Calculated properties

According to CCSD(T)//ωB97X-D3(BJ), the gas-phase reaction MoH<sub>2</sub>Cl<sub>3</sub> + H<sub>2</sub> → MoH<sub>3</sub>Cl<sub>2</sub> + HCl (remark: the same calculation in ωB97M-V missed its lab check on transition metals' reaction enthalpies) has a reaction enthalpy ΔH<sub>r</sub> (298 K) of 88.4 kJ/mol.

According to ωB97X-D3(BJ), the gas-phase protolysis Ru(C2H5)Cp(CO)2 + CH3CH2OH → Ru(CH3CH2O)Cp(CO)2 + C2H6 has a molar reaction entropy Δ<sub>r</sub>S at T = 298 K and p = 1 bar of -20.7 J/(mol K) and a ΔZPE of reaction of -3.6 kJ/mol.

According to optB86b-vdW, an antiparallel bilayer of GaSe-type AlS on GaS in AbbA CbbC stacking (sites lettered from the bottom, anions in capitals, strained to a common lattice) (remark: not checked against measurements) has a vacuum-aligned VBM (upper-side vacuum) of -6.129 eV and a conduction-band minimum (CBM) measured from the upper-surface vacuum level of -4.294 eV.

According to r2SCAN+rVV10, the ligand transfer F* + Al(CH3)3 → CH3* + AlF(CH3)2, which hands CH3 to a top Hf atom (originally bonded to 5 F and 1 O) on F-covered amorphous HfO<sub>2</sub> (6.7 F atoms/nm²) (1.19 nm² cell) (remark: this method missed its lab check on barriers; a higher saddle may lie on the way; a lower path may exist; a more strongly bound state lies off this path; one patch of a glass that a learned potential made; the surface is metastable, as it has a lower form) has a largest cumulative energy rise from any state to a later one on the reaction and desorption pathway of 1.67 eV.

At the r2SCAN+rVV10 level, the band of the rock of CH3 bonded to Si (mixed with the antisymmetric Si-C stretch of CH3 bonded to Si; the 3rd highest in wavenumber of 3 such; 2 modes per cell) at the reacting site after the step SiMe3Cl → SiMe3* + Cl* on bare Si(100), with buckled dimers (p(2×2)) (1.2 nm² cell) (remark: the product may have lower forms) shows an ω<sub>harm</sub> (lowest mode of the band) of 677 cm⁻¹ and a position of the band's highest-lying mode in the harmonic approximation of 699 cm⁻¹.

According to r2SCAN, a Zn atom (bonded to 4 O; 3.34 Å from the defect) at an O vacancy (charge 0; the missing O was bonded to 1 Ga and 2 Zn; nearest metals Zn at 1.6 Å, Zn at 1.6 Å, Ga at 1.6 Å, Zn at 3.3 Å and Zn at 3.4 Å) in amorphous Ga-Zn-O with Ga:Zn = 1:2 (remark: not checked against measurements; a learned potential made the glass; with the core hole its sign may differ) has a Zn 1s binding energy shift without final-state effects, relative to the Zn average in the defect-free film of -0.22 eV and an initial-state zinc 1s core-electron binding energy minus that of the same atom without the defect of 0.00 eV.

According to TASK on r2SCAN geometries, ZnTe (F-43m) at a substitutional As doping level of 2.8×10²⁰ cm⁻³ (Te-site dopant fraction x = 1.56%) (periodic array of neutral dopants, at the undoped r2SCAN+rVV10 lattice, no spin-orbit coupling) (remark: not checked against measurements) has an E<sub>V</sub> − E<sub>F</sub> of 0.100 eV and a Fermi level position below the conduction band minimum of 2.681 eV.

According to r2SCAN+rVV10, an N atom (in a molecule with no bond to the surface; bonded to H, N and C; donating an H bond to O) of intact adsorbed benzotriazole on α-cristobalite SiO<sub>2</sub> (101) with a trimethylsiloxy grafting density of 2.4 nm⁻² and a surface OH density of 2.4 nm⁻² (coverage 0.61 per nm²) (remark: one of several forms of this termination) has a r(N-H) of 1.01 Å, a r(N-N) of 1.35 Å, a r(N-C) of 1.35 Å, a d(H···O) of the donated H-bond of 2.16 Å and a Δz above the uppermost heavy atom of the adsorbate-free surface of -1.5 Å.

According to optB88-vdW//rev-vdW-DF2, dissociation of adsorbed SiH<sub>3</sub>Cl into SiH<sub>3</sub>* and Cl* on the Ru/Si-terminated (110) surface of CsCl-type RuSi at a F precoverage of 12.3 nm⁻² (0.97 nm² cell) (remark: the same calculation in rev-vdW-DF2 missed its lab check on clean surfaces' barriers; the layer has a lower arrangement that the search missed; the barrier may be far too high, as the path may not begin at the reactant's lowest pose; the surface itself rearranges; counts from the reactant's rearranged layer; the top may be too high, as its layer is in a higher form than the reactant's; may include a further rebuilding of the surface; only an estimate, as no saddle converged) has a transition-state energy relative to the gas-phase reactant of 1.06 eV.

According to r2SCAN, a Zr–Ca defect pair (Zr<sub>Y</sub>–Ca<sub>Y</sub>) in cubic Y<sub>2</sub>O<sub>3</sub> in Ia-3 (charge 0, on the Y site with 6 O at 2.28 Å and the Y site with 6 O at 2.25 to 2.33 Å, atom: O with 1 Zr at 2.06 Å, 2 Y at 2.28 to 2.37 Å and 1 Ca at 2.46 Å, 2.1 Å from the defect) has a ground-state q<sub>Bader</sub>(O) of -1.42 e and a Δq<sub>Bader</sub>(O) relative to the pristine bulk of 0.05 e.

According to DD-PBE0 on HSE06 geometries, Mo incorporated on the Sn sublattice (Mo<sub>Sn</sub>) in rutile SnO<sub>2</sub> in P4<sub>2</sub>/mnm (charge 0, spin 1, about C2h symmetry, nucleus: Sn with 6 O at 2.06 to 2.09 Å, 3.72 Å from the atom with the most spin, mean of 4 alike) has a ∫(ρ↑ − ρ↓) dV over the atom's Voronoi cell of 0.005 electrons.

According to harmonic transition-state theory on rev-vdW-DF2, decomposition of adsorbed CCCHCO to adsorbed CHCC and adsorbed CO on the Ir(100) surface (remark: this method missed its lab check on barriers) has a log10 k<sub>fwd</sub> (s⁻¹) at 200 °C of 5.3, a log10 k<sub>fwd</sub> (s⁻¹) at 300 °C of 6.8, a log10 k<sub>fwd</sub> (s⁻¹) at 400 °C of 7.8 and a log10 of the reverse rate constant in s⁻¹ at 300 °C, per site at unit coverages of 2.4.

According to r2SCAN, the recoil ejection of TiO4 from the surface of initially bare TiN(100), then modified (added O: 8.4 per nm²) (kick along the outward normal to the group TiO4 as a whole with ligands that it shared with its neighbours, which has 1 Ti-N and 4 O-Ti bonds to the surface and whose Ti lies 0.25 Å below the highest atom, 0.71 nm² cell at 0 K) (remark: not checked against measurements) has a neutral TiO<sub>4</sub> removal energy at frozen geometry of 22.12 eV.

At the harmonic transition-state theory on RPBE//rev-vdW-DF2 level, the reaction AlH3(N(CH3)3)* → AlH2(N(CH3)3)* + H* on Ru(0001) precovered with 1.3 hfac per nm² (1.59 nm² cell, hfac: hexafluoroacetylacetonate) (remark: may be too fast, as any rise to the separated fragments isn't counted) shows a log10 γ (reaction probability per gas-phase collision with the surface, no blocking by the layer, 300 °C) of 0.0.

According to r2SCAN+rVV10, the reaction Hf-O + H2 → Hf-H + H-O of one molecule with one Hf-O bond in glassy HfAl<sub>2</sub>O<sub>5</sub> (at one 2.11 Å bond picked as typical, with the attacked Hf bonded to 8 O, and the leaving O to 2 Al and 1 Hf at angles of 106° and 113° to the bond, in the product) (remark: a learned potential made the glass; other bonds change too; the attacked bond doesn't fully break) has a separation between the Hf under attack and the departing O of 2.29 Å, a r(Hf_attacked–H_mol) for the molecule's attacking atom of 1.84 Å, a d(H_attacking–H_transferred) of 2.14 Å and an interatomic distance between the departing O and the migrating H of 1.03 Å.

At the LAK on r2SCAN geometries level, a Ga atom (with a share of the trapped electrons; neighbours O at 1.93, 1.94, 1.97 and 2.06 Å; nearest metal In at 2.72 Å; 1.79 Å from the defect) at an O vacancy with one H 3.3 Å away (charge -1; as H on metal; the missing O was bonded to 2 Ga and 1 Zn; the metals nearest to the vacant site are In at 1.5 Å, Ga at 1.8 Å, Zn at 2.1 Å, In at 3.2 Å and Ga at 3.3 Å) in amorphous In-Ga-Zn oxide (In:Ga:Zn = 1:2:1) (remark: such values missed their lab check; a learned potential made the glass; metals trap two of the electrons, and in HSE06 such forms are almost never as stable as charge +1) shows a quadrupole interaction constant C_Q of the ⁷¹Ga nucleus of 6.9 MHz and a η (EFG) of 0.51.

According to r2SCAN, an O atom (bonded to 2 Ga and 1 Zn; 3.53 Å from the defect) at an O vacancy holding one H (charge -1; as H on metal; the missing O was bonded to 2 In and 2 Zn; nearest metals Zn at 1.8 Å, Zn at 1.9 Å, In at 2.4 Å, In at 3.1 Å and Zn at 3.5 Å) in amorphous 2:1:3 indium-gallium-zinc oxide (remark: not checked against measurements; a learned potential made the glass; the structure isn't a minimum in HSE06; it may ionize in a larger cell; metals trap two of the electrons, and in HSE06 such forms are almost never as stable as charge +1; without the cell's charged background, about 0.2 eV higher per unit of positive charge; with the core hole its sign may differ) has an O 1s binding energy shift without final-state effects, relative to the O average in the defect-free film of -0.38 eV and an initial-state oxygen 1s core-electron binding energy minus that of the same atom without the defect of -0.13 eV.

At the optB88-vdW//rev-vdW-DF2 level, the reaction ScBr3* → ScBr2* + Br* on Al/Sc-terminated Al3Sc(111) precovered with 5.2 C2H5 per nm² (1.16 nm² cell) (remark: the same calculation in rev-vdW-DF2 missed its lab check on clean surfaces' barriers; the layer rearranges into a higher form than its reference, and a lower one may exist; getting through the layer probably has a higher barrier) shows an E<sub>a</sub> from the adsorbed reactant of 0.95 eV and a transition-state energy relative to the gas-phase reactant of -0.56 eV.

At the binary-encounter-Bethe (BEB) theory on G0W0 levels//ωB97X-D3(BJ) level, gaseous Ti(GeH3)Cl3 (name: trichloro(germyl)titanium) (remark: not checked against measurements) shows a total ionisation cross section σ<sub>ion</sub> for 70 eV electrons of 18.3 Å², a total ionisation cross section σ<sub>ion</sub> for 100 eV electrons of 17.5 Å², a total ionisation cross section σ<sub>ion</sub> for 200 eV electrons of 13.4 Å², a total ionisation cross section σ<sub>ion</sub> for 500 eV electrons of 7.69 Å² and a total ionisation cross section σ<sub>ion</sub> for 1000 eV electrons of 4.61 Å².

According to ωB97X-D3(BJ), the saddle point for the gas-phase SiBr(CH<sub>3</sub>)<sub>3</sub> + Al(CH<sub>3</sub>)<sub>3</sub> → Si(CH<sub>3</sub>)<sub>4</sub> + Al(CH<sub>3</sub>)<sub>2</sub>Br ligand-exchange reaction (singlet path) has a d(Al–Br) of the forming bond of 2.43 Å and a Mayer bond order (MBO) of the Al–Br bond being formed of 0.60.

At the transition-state theory with Eckart tunneling on r2SCAN-D4//ωB97X-D3(BJ) level, the gas-phase insertion SiH(CH3)3 + SiCl2 → CH3SiH(CH3)SiCl2CH3 (remark: the same calculation in ωB97M-V missed its lab check on rates; may be far slower at low pressure) shows a log10 of the bimolecular rate constant in cm³/(molecule·s) at 100 °C (high-pressure limit) of -26.7, a log10 of the bimolecular rate constant in cm³/(molecule·s) at 200 °C (high-pressure limit) of -24.3, a log10 of the bimolecular rate constant in cm³/(molecule·s) at 300 °C (high-pressure limit) of -22.6 and a log10 of the bimolecular rate constant in cm³/(molecule·s) at 400 °C (high-pressure limit) of -21.5.

According to r2SCAN+rVV10, the reaction CH3* → CH3(g) (desorption of a radical) at a surface In atom on otherwise clean InAs(110) (a neighbouring As bears nothing, 1.57 nm² cell) (remark: not checked against measurements) has an energy change on desorption of 1.03 eV.

At the optB88-vdW//rev-vdW-DF2 level, an AlCl overlayer on Al-terminated D023-ZrAl<sub>3</sub>(110) (1.47 nm² cell) (remark: not checked against measurements) shows an average chemisorption or physisorption energy per adsorbate at 0.7 per nm², negative if bound of -1.75 eV, an average chemisorption or physisorption energy per adsorbate at 2.7 per nm², negative if bound of -1.97 eV, an average chemisorption or physisorption energy per adsorbate at 4.1 per nm², negative if bound of -1.95 eV, an average chemisorption or physisorption energy per adsorbate at 5.4 per nm², negative if bound of -1.96 eV, an average chemisorption or physisorption energy per adsorbate at 6.8 per nm², negative if bound of -1.92 eV and an average chemisorption or physisorption energy per adsorbate at 8.2 per nm², negative if bound of -1.87 eV.

At the harmonic transition-state theory on r2SCAN+rVV10//rev-vdW-DF2 level, the reaction Mo((CH3)3CN)2(N(CH3)2)2* → Mo((CH3)3CN)(N(CH3)2)2* + (CH3)3CN* on Si-terminated tetragonal MoSi2(112) precovered with 4.8 Cl per nm² (1.65 nm² cell) (remark: the same calculation in rev-vdW-DF2 missed its lab check on clean surfaces' barriers; the surface itself rearranges; the layer rearranges into a higher form than its reference, and a lower one may exist; only an estimate, as no saddle converged; may be too fast, as any rise to the separated fragments isn't counted) shows a log10 k<sub>fwd</sub> (s⁻¹) at 200 °C of -16.7, a log10 k<sub>fwd</sub> (s⁻¹) at 300 °C of -11.8, a log10 k<sub>fwd</sub> (s⁻¹) at 400 °C of -8.3 and a log10 γ (reaction probability per gas-phase collision with the surface, no blocking by the layer, 300 °C) of -17.4.

At the ωB97X-D3(BJ) level, the gas-phase reaction Mo(CO)5 + C6H5OH → MoH(OC6H5)(CO)5 (second reactant: a molecular model of a phenolic hydroxyl; surface modeled: an oxidised carbon mask, or a resist) (remark: the path may end in a higher isomer of the product) shows a H···O distance for the cleaved bond in the product of 3.64 Å and a H–O Mayer bond order in the product (broken bond) of 0.02.

According to rev-vdW-DF2, the reaction Ti(N(CH3)2)2Cl2* → Ti(N(CH3)2)Cl2* + N(CH3)2* on Si-terminated C54-TiSi2(111) precovered with 7.3 CH3 per nm² (1.36 nm² cell) (remark: this method missed its lab check on clean surfaces' barriers; the layer has a lower arrangement that the search missed; the surface itself rearranges; counts from the reactant's rearranged layer; the top may be too high, as its layer is in a higher form than the reactant's; may include a further rebuilding of the surface; a lower path, on which other bonds change too, may exist) has a transition-state energy relative to the gas-phase reactant of 2.84 eV.

At the ωB97X-D3(BJ) level, gaseous Ru(CO)4(py)⁻ (doublet, in loosely held pieces, anion of: tetracarbonyl(pyridine)ruthenium) shows a net atomic charge of ruthenium in the Hirshfeld scheme of 0.07 e and a Hirshfeld atomic spin population of ruthenium of 0.32.

According to rev-vdW-DF2, *CH<sub>4</sub> → *CH<sub>3</sub> + *H on the Al/Ru-terminated RuAl(110) facet (remark: not checked against measurements) has a reaction energy relative to isolated adsorbed species, without coadsorbate interactions of -0.20 eV.

At the RPBE on r2SCAN geometries level, an extra Au atom in amorphous Ni50Ta50 (relaxed from the largest voids, mean over sites) (remark: not checked against measurements; a learned potential made the glass) shows an incorporation energy with respect to bulk Au of 0.47 eV.

According to r2SCAN+rVV10, a loss peak (mostly the O-H stretch of weakly hydrogen-bonded OH bonded to Ga and In) in the infrared difference spectrum (after less before, reacting groups only, field normal to the surface, 20 cm-1 line width) of the step O-Si(SiCl3)Cl2* + H2O → O-Si(SiCl3)Cl(OH)* + HCl (earlier: Si2Cl6 binds at O-H and loses Cl as HCl; SiCl3 = trichlorosilyl) on a-InGaZnO<sub>4</sub> terminated by OH at an areal density of 6.9 nm⁻² (1.2 nm² cell) (remark: not checked against measurements; one small patch, and a learned potential made the glass; the product may have lower forms) has an integrated IR intensity of a single line as high as the loss peak, per cell of 30 km/mol.

At the HSE06 level, Ru incorporated on the Ti sublattice (Ru<sub>Ti</sub>) in rutile TiO<sub>2</sub> in P4<sub>2</sub>/mnm (charge 0, spin 1, about D2h symmetry, nucleus: Ti with 6 O at 1.91 to 1.99 Å, 2.93 Å from the atom with the most spin, mean of 2 alike) (remark: hardly checked against measurements for such a metal) shows a smallest-magnitude principal value of the ⁴⁷Ti hyperfine tensor of -0.06 MHz, a ⁴⁷Ti principal hyperfine coupling constant (intermediate in magnitude) of 0.39 MHz, a principal value of A(⁴⁷Ti) with the largest magnitude of 0.55 MHz and an a<sub>iso</sub>^core(⁴⁷Ti) of -0.07 MHz.

At the r2SCAN+rVV10 + harmonic transition-state theory on rescaled r2SCAN geometries and vibrations level, H diffusing interstitially in B2 Nb1 in P6/mmm (no tunneling, in the slowest direction, along [001]) (remark: not checked against measurements; the real crystal is probably full of vacancies, unlike this ideal one; most of the impurity would be trapped at vacancies, so a measured diffusivity would be lower) shows a log₁₀ D (D in m²/s) at 100 °C of -22.2, a log₁₀ D (D in m²/s) at 400 °C of -14.9, a log₁₀ D (D in m²/s) at 800 °C of -11.5, an effective activation energy of diffusivity, −k<sub>B</sub> d(ln D)/d(1/T), at 400 °C of 1.22 eV and a log10 D<sub>0</sub> (D<sub>0</sub> in m²/s, T = 400 °C) of -5.8.